DFT results

formula  space group  case  method  remark  result
L12 Pt3Pb  Pm-3m  on the lattice of Pt3Sn  GGA-PBEsol  -  single-crystal elastic constant C44 82.37 GPa; ν (Hill average) 0.381; polycrystalline longitudinal sound velocity 4.155 km s⁻¹; S-wave velocity of the polycrystalline material 1.822 km s⁻¹; Debye temperature from elastic wave velocities 242.7 K
β-TaNO  P21/c  +3% uniaxial strain along [100]  GGA-PBE  -  energy difference ΔE with respect to the unstrained lattice 9.340 meV atom⁻¹; tension-positive uniaxial stress 9.308 GPa
greenockite (CdS)  -  -  SevenNet-0+D3(BJ) (machine-learned potential)  -  E − EZB -0.76 meV atom⁻¹
InN4Nb3  Pm-3m, No. 221  -  LDA  -  electronic density of states near the Fermi level (within about 0.2 eV) 0.553 states/eV per atom
As  Cmce  -  PBE+D3(BJ)  -  electronic density of states near the Fermi level (within about 0.4 eV) 0.123 states/eV per atom; frequency of the highest optical mode at Γ in the computed cell 251.3 cm⁻¹
Mo2Co  Fm-3m  at 3 GPa  r2SCAN+rVV10  -  electronic density of states near the Fermi level (within about 0.2 eV) 1.162 states/eV per atom; Fermi velocity averaged over the Fermi surface 3.573 10⁵ m/s
AlN6Sc5  C2/m, No. 12  -  LDA  doubtful: it includes the strain energy of another functional's geometry  E_form -2.12 eV per atom
rutile HfO2  -  -  GGA-PBE  -  lowest Γ-point phonon frequency excluding acoustic modes (imaginary reported as negative) 95.74 cm⁻¹
MoNi  Pm-3m, No. 221  in the unit cell of NiFe  GGA-PBE  without LO-TO splitting  maximum zone-center phonon frequency (no LO-TO splitting) 169 cm⁻¹
low kalsilite (AlKO4Si)  -  (11-20) plane strained biaxially by -1%  optB88-vdW  -  average electron effective mass 0.49 m_e
Ru3Rh  P-6m2  -  r²SCAN  -  lowest Γ-point phonon frequency excluding acoustic modes (imaginary reported as negative) 126.0 cm⁻¹
O6PbSrZr2  I-42m, No. 121  (001) plane strained biaxially by -1.5%  GGA-PBEsol  doubtful  average electron effective mass 0.50 m_e